First-principles data

In substituting for Hf near the a-HfO2/a-InGa3Zn2O8 interface, 1.8 Å from interface 1 in a-HfO2, coordinated by 6 O
functional: HISS
remark: one site in one model; shallow levels aren't counted
thermodynamically stable charge state with E_F at the valence band maximum of amorphous InGa3Zn2O8: 1 e
equilibrium charge state at E_F = E_C in a-InGa3Zn2O8: -1 e